Calculated properties

formula  system  method  remark  shortest vacancy–O distance [Å]  distance of the 2nd closest O atom from the vacancy site [Å]  shortest vacancy–Hf distance [Å]  distance of the 2nd closest Hf atom from the vacancy site [Å]  distance from the vacancy to the 3rd nearest Hf atom [Å]  d(vac–Hf) for the 4th nearest Hf atom [Å]
m-HfO2  oxygen vacancies, +2 charged defect on a 4-coordinated O site  DFT (PBEsol)  a lower structure may have been missed; this charge state may not be the stable one  2.22  2.30  2.33  2.34  2.37  2.40